1. non-crystalline Ga-Zn oxide of metal composition Ga:Zn = 5:1, O atom (bonded to 3 Ga at 1.83 to 1.93 Å), quenched structure 3, no defects: HSE06 on r2SCAN geometries (remark: such values missed their lab check; a learned potential made the glass) oxygen-17 quadrupolar coupling C_Q 5.92 MHz